First-principles data

tantalum niobium carbide Ta2Nb2C3 [R-3m], 2:2 superlattice
functional: LDA
remark: doubtful: it includes the strain energy of another functional's geometry
enthalpy of formation: -0.69 eV atom⁻¹

Ag2SnAsSe2S2 [P1], 1:1 superlattice
functional: HSE06
D(E) averaged from about 0.4 eV below to about 0.4 eV above E_F: 0.317 states/eV per atom

Cs3RbSn4Bi2Sb2 [Pm], 2 + 2 superlattice
functional: r2SCAN
remark: doubtful: the gap is so narrow that the bands may be inverted
electron band mass: 0.47 m_e

In2SeSH2 [Pm], 2:2 superlattice
functional: HSE06+D3
calculated band gap E_g: 2.41 eV

Zr8TeSe2S [Cm], 1:1 superlattice
functional: r2SCAN+SOC
remark: doubtful: it includes the strain energy of another functional's geometry
enthalpy of formation: -0.96 eV atom⁻¹

ZrVCN [Pmma]
functional: r2SCAN
volume: 10.8 Å³/atom

SnAsSe3, 2D form
functional: rev-vdW-DF2
workfunction: 5.35 eV

Cu2AuGaSe2S2 [P-42m], 2:2 superlattice
functional: PBEsol
volume: 20.2 Å³/atom